{"formula": "fcc Cu(111) / 1 atomic plane of rock-salt TiN(001) / fcc Cu(111) junction", "case": "layers named in order from the bottom, domain matching 5:3:5 in surface cells, strain within 2.3%, close-packed rows offset in azimuth by 14° then 14° relative to the preceding layer, two leads crystallographically aligned", "xc": "r2SCAN", "remark": "an idealized interface", "net Bader charge per area of the lower Cu [e/nm²]": -1.0, "net Bader charge per area of the TiN [e/nm²]": 1.8, "net Bader charge per area of the upper Cu [e/nm²]": -0.8}